Computed values

| Crystal | Space group | Case | Method | Result |
|---|---|---|---|---|
| hafnium oxysulfide | P213, cubic | - | HSE06@PBE | calculated widest gap near the Fermi level 4.065 eV; calculated gap between filled and empty levels 4.065 eV |
| ordered MgGe0.5Si0.5O3 | R3, rhombohedral | V_{Mg}[0] (site 2 of 2), 40-atom cell | DFT (PBE) | net spin moment of the cell 2 μB; largest spin moment on one atom 0.258 μB |